r2SCAN+rVV10 run on C9H15NO (space group P21) finished: cell volume per atom = 7.9 Å3/atom
r2SCAN+rVV10 run on rhodium iridium antimonide RhIrSb6 (space group C2/m) finished: cell volume per atom = 25.0 Å3/atom
r²SCAN run on Ag4In2Ga intermetallic (space group P3m1) finished: cell volume per atom = 19.1 Å3/atom
r2SCAN+U+rVV10 run on manganese aluminum iodide MnAl2I8 (space group C2/m) finished: cell volume per atom = 39.3 Å3/atom
r2SCAN+rVV10 run on Rb2NbBr4Cl2 (space group I4/mmm) finished: cell volume per atom = 30.8 Å3/atom
r²SCAN run on Na5GeP3 (space group P21/c) finished: cell volume per atom = 21.4 Å3/atom
r2SCAN+rVV10 run on C26H24Cl2CoN8O10S2 (space group P-1) finished: cell volume per atom = 10.2 Å3/atom
r²SCAN run on Ir2AgZn3 (space group Cmmm) finished: cell volume per atom = 14.0 Å3/atom
r²SCAN run on LiTaO2F2 (space group P21/c) finished: cell volume per atom = 11.3 Å3/atom
r²SCAN run on LaRhCN (space group P4/nmm) finished: cell volume per atom = 13.6 Å3/atom
r2SCAN+rVV10 run on TlAgSeCl6 (space group P312) finished: cell volume per atom = 28.7 Å3/atom
r²SCAN run on lanthanum palladium silicide LaPd5Si2 (space group Immm) finished: cell volume per atom = 17.0 Å3/atom